First-principles data

crystal & symmetry & case & theory & remark & result \\
\hline
pristine Mo(110) & - & C atom (bonded to N and 2 C, and to Mo of the surface; C-N 1.40 Å, C-C 1.41 to 1.45 Å, C-surface Mo 2.19 Å) of intact adsorbed benzotriazole, coverage 0.89 per nm² & RPBE ΔSCF on r²SCAN+rVV10 geometries & not checked against measurements & core-level C 1s binding-energy shift (relative to C bonded to N and 2 C in gaseous benzotriazole, 1.38, 1.40 and 1.41 Å from its heavy neighbours, after adding the adsorbate-free surface's work function) -1.21 eV \\
a-SiO$_{2}$ (4.1 OH/nm²) & - & reaction O-H* + HfCp2Me2 → O-Hf(C5H5)2Me* + CH4 (HfCp2Me2 = bis(cyclopentadienyl)dimethylhafnium) at a full inhibitor layer of butylphosphonic acid (bound by BuPO3H2 + OH* → PC4H10O3* + H2O; 3.4 per nm²), 1.45 nm² cell, gas at 10 Pa & transition-state theory on rev-vdW-DF2//r²SCAN+rVV10 & not checked against measurements; from a constrained structure, not a true saddle; one patch of a glass that a learned potential made; the final products' energy is unknown; the slab has a lower form; with estimated vibrations & log10(r$_{net}$ / s⁻¹) per site at 150 °C, competing reactions neglected -36.9; log10(r$_{net}$ / s⁻¹) per site at 250 °C, competing reactions neglected -30.2; log10(r$_{net}$ / s⁻¹) per site at 350 °C, competing reactions neglected -25.6 \\
low-density amorphous structure of InGaZnO$_{4}$ at 4.75 grams per cubic centimetre & - & In atom (bonded to 5 O; 2.64 Å from the defect) at interstitial H (charge +1; as a hydroxyl; nearest metals Zn at 2.3 Å, Zn at 2.4 Å, In at 2.6 Å, Zn at 2.7 Å and Ga at 2.9 Å) & r2SCAN & not checked against measurements; a learned potential made the glass; without the cell's charged background, about 0.2 eV higher per unit of positive charge; with the core hole its sign may differ & initial-state In 1s core-level shift (CLS) from the mean In binding energy in the defect-free film 0.21 eV; In 1s binding energy shift in the initial-state approximation, relative to the same atom without the defect 0.54 eV \\
wurtzite gallium nitride & P6$_{3}$mc, hexagonal & substitutional Sb impurity at the N site (SbN), net spin 2 μB at charge +2 and 1 μB at charge +1 & HISS & the spin is unsure; such barriers missed their lab check, and real ones can be far lower & Marcus hole-capture barrier, q = +1 0.02 eV \\
substitutional Zn at the Co site 0.9 Å below the Co/Si-terminated CoSi(100) surface & - & Zn relaxes off the site & BEEF-vdW on rescaled rev-vdW-DF2 geometries & the same calculation in rev-vdW-DF2 missed its lab check on pure metals & segregation energy relative to the equivalent site 4.3 Å below the surface (negative if this site is favored) -1.11 eV \\
hafnon (hafnium silicate) & - & N–vacancy defect pair (NO–VO), charge +2, spin 1/2, about Cs symmetry, nucleus: O with 1 Si at 1.63 Å and 2 Hf at 2.12 to 2.30 Å, 2.71 Å from the atom with the most spin, mean of 2 alike & r²SCAN on HSE06 geometries & - & site spin magnetisation (Voronoi-cell integration) 0.034 electrons \\
bare (100) face of TiN & - & reaction EtSH → SEt* + H* (by S-H scission, on the surface's metal atoms; EtSH = ethanethiol), 1.16 nm² cell, gas at 10 Pa & transition-state theory on r²SCAN+rVV10 & this method missed its lab check on sticking probabilities; a structure isn't fully relaxed; assumes that the H is carried off & log10(r$_{net}$ / s⁻¹) per site at 150 °C, competing reactions neglected 4.1; log10(r$_{net}$ / s⁻¹) per site at 250 °C, competing reactions neglected 3.5; log10(r$_{net}$ / s⁻¹) per site at 350 °C, competing reactions neglected 3.1; log10(r$_{net}$ / s⁻¹) per site at 450 °C, competing reactions neglected 2.9 \\
the intermediate in the aqueous cleavage of the Si-O bond of Si(OSiH3)2F-OSiH3 (a cluster model of SiO2) by OH⁻ with N(CH3)4⁺ & - & 3 further explicit waters, etchant at 1 mol/L, its parts already together, associative path; at this point: adduct & ωB97M-V/SMD//B3LYP-D4 & - & Wiberg index of the scissile Si–O bond to the leaving group 0.54; partial charge on the central Si from IAO population analysis 1.88 e; IAO partial charge of the leaving oxygen atom -1.01 e \\
Al adatom on Al/Ta-terminated D022 Al3Ta(112) & - & ideal cut & PBEsol + transition-state theory with r²SCAN vibrations & the same calculation in r2SCAN missed its lab check on pure metals' adatoms; uses lower magnetic states in which it wasn't relaxed & log10 D of the defect itself, not weighted by its concentration, in cm²/s at 300 °C across [11$\bar{1}$] -5.7; log10 of the surface-layer thickness–diffusivity product for mass transport (δD, cm^3 s^-1), 100 °C, across [11$\bar{1}$], at exact stoichiometry -23.5; log10 of the surface-layer thickness–diffusivity product for mass transport (δD, cm^3 s^-1), 300 °C, across [11$\bar{1}$], at exact stoichiometry -18.7; log10 of the surface-layer thickness–diffusivity product for mass transport (δD, cm^3 s^-1), 400 °C, across [11$\bar{1}$], at exact stoichiometry -17.4 \\
H on O's site in a stack of monoclinic HfO2(001) between TaC(001) electrodes & - & 1.9 Å from the electrode's outer plane at interface 1, at a site bonded to 2 Hf + 1 Ta, 7.5×10¹³ per cm² & PBEsol & one site in one model; includes another atom's leaving its site; includes a wider rearrangement of the stack; only its sign was checked against measurements & shift in electron barrier height (positive if the EWF increases) -0.01 eV \\
the reaction SiCH3* + H* → CH4* + Si* on Si-terminated Mo3Si(110) & - & - & RPBE//rev-vdW-DF2 & - & energy barrier measured from the isolated adsorbed reactants 1.83 eV \\
[Pt(C$_{3}$H$_{4}$N$_{2}$)(H$_{2}$O)$_{3}$]²⁺ dissolved in water & - & square planar, singlet, ligand bound by 1 ring N, protonated at ring N; ligand, in any protonation state: pyrazole & B3LYP-D4/C-PCM with no outer waters & - & bond length d(Pt–N) to the ligand's ring donor atom 1.989 Å; shortest Pt–O(water) distance 2.043 Å; maximum Pt–O(water) bond length 2.074 Å \\
gaseous Ta(OMe)2 & - & name: dimethoxotantalum & ωB97X-D3(BJ) & a ground state's spin is unsure & distance from the tantalum centre to a ligand oxygen atom 1.867 Å; O-Ta-O bond angle 179 ° \\
aqueous [Cu(C$_{3}$H$_{3}$NS)(H$_{2}$O)$_{3}$]⁺ ion & - & distorted tetrahedral, singlet, ligand bound by 1 ring N; ligand, in any protonation state: thiazole & ωB97M-V/SMD//B3LYP-D4 with no outer waters & - & Cu partial atomic charge (IAO) 0.74 e; intrinsic atomic orbital charge on the thiazole ligand 0.10 e; mean net charge per inner-sphere water molecule in the intrinsic atomic orbital basis 0.05 e; q$_{IAO}$(most positive H) 0.428 e \\
gas-phase reaction BiI3 → BiI2 + I & - & - & ωB97M-V//PBE0-D3(BJ) & not checked against measurements & BDE at 298 K 165.5 kJ mol⁻¹; Gibbs free energy of reaction at 298 K and 1 bar 124 kJ mol⁻¹; Gibbs free energy of reaction at 500 K and 1 bar 95 kJ mol⁻¹; Gibbs free energy of reaction at 700 K and 1 bar 65 kJ mol⁻¹ \\
amorphous In2O3 & - & O atom (bonded to 4 In; to 3 In without the defect; 2.72 Å from the defect) at an O vacancy holding one H (charge -1; as H on metal; the missing O was bonded to 3 In; nearest metals In at 1.4 Å, In at 1.9 Å, In at 2.3 Å, In at 3.1 Å and In at 3.8 Å) & LAK on r²SCAN geometries & such values missed their lab check; a learned potential made the glass; metals trap two of the electrons, and in HSE06 such forms are almost never as stable as charge +1 & nuclear quadrupole coupling constant C_Q of ¹⁷O 3.49 MHz \\